r2SCAN meta-GGA gives an O atom (bonded to 1 In, 1 Ga and 1 Zn at 1.81 to 2.03 Å) in melt-quenched amorphous InGaZnO₄ (quench rate 3 K/ps) (defect-free, melt-quenched sample 4) (remark: such values missed their lab check; a learned potential made the glass) an electric quadrupole coupling constant C_Q of the O-17 nucleus of 5.48 MHz and an asymmetry ηQ of the quadrupole coupling tensor of 0.02.